DFT results

formula, space group, functional, volume per atom [Å³ per atom]
Co3RuSi8, Pm-3m, GGA-PBEsol, 13.2
orthorhombic Ga3As2Sb, Imm2, PET-MAD-S 1.6 (machine-learned potential), 24.7
Mg2CuAuSn2, P-4m2, PET-MAD-S 1.6 (machine-learned potential), 21.0
monoclinic Ga6InAlAs8, Pm, LDA, 23.0